elementary step N2H4* → NH2NH* + H* on the Ru(0001) surface precovered by 1.9 chd nm⁻², 1.59 nm² cell, chd: 1,3-cyclohexadiene by optB88-vdW//rev-vdW-DF2 (remark: the same calculation in rev-vdW-DF2 missed its lab check on clean surfaces' barriers) -> activation energy from the adsorbed reactant 0.79 eV, Ea,rev (from separately adsorbed products) 1.49 eV
reaction Ru(dmbd)* → Ru(CH3C(CH)C(CH2)CH3)* + H* on Al/Ru-terminated RuAl(110), dmbd: 2,3-dimethylbutadiene by rev-vdW-DF2 (remark: this method missed its lab check; the barrier may be too low, as DFT didn't follow the whole path) -> activation energy from the adsorbed reactant 0.74 eV
elementary step CH2CHCH(CH2)O* + * → CH2CHCHCH2* + O* on Rh(100) by r2SCAN+rVV10//rev-vdW-DF2 (remark: the same calculation in rev-vdW-DF2 missed its lab check) -> activation energy from the adsorbed reactant 0.73 eV
reaction Ir(cod)(Cp)* → Ir(cyclo[CCHCHCHCH])(cod)* + H* on Ir(211) precovered with 7.7 O per nm², 1.82 nm² cell, cod: 1,5-cyclooctadiene by r2SCAN+rVV10//rev-vdW-DF2 (remark: the same calculation in rev-vdW-DF2 missed its lab check on clean surfaces' barriers; the barrier may be too low, as DFT didn't follow the whole path) -> activation energy from the adsorbed reactant 0.50 eV
process Hf(NH)Br(a) → Hf(HBr)N(a) at the Hf/N-terminated HfN(100) surface by rev-vdW-DF2 (remark: this method missed its lab check; the path's real top is probably higher; only an estimate, as no saddle converged) -> activation energy from the adsorbed reactant 3.40 eV
SiH2I–I bond-breaking step SiH2I2* → SiH2I* + I* on Si-terminated CoSi2(111) with 0.7 iPr-dad nm⁻² preadsorbed, 1.49 nm² cell, iPr-dad: 1,4-diisopropyl-1,4-diazabutadiene by rev-vdW-DF2 (remark: this method missed its lab check on clean surfaces' barriers; DFT didn't follow the whole path) -> activation energy from the adsorbed reactant 0.60 eV, Ea,rev (from separately adsorbed products) 2.08 eV, transition-state energy referenced to the vapour-phase reactant -0.06 eV
the reaction MoO2F2* → MoOF2* + O* on Mo(110) precovered with 23.2 B per nm², 1.12 nm² cell by rev-vdW-DF2 (remark: this method missed its lab check on clean surfaces' barriers) -> activation energy from the adsorbed reactant 0.75 eV
CH3N(CH3)CH2CH(ads) → N(CH3)2(ads) + CH2CH(ads) on NiSi(010) (Ni–Si termination, axis order b < a < c) by rev-vdW-DF2 (remark: this method missed its lab check) -> activation energy from the adsorbed reactant 0.90 eV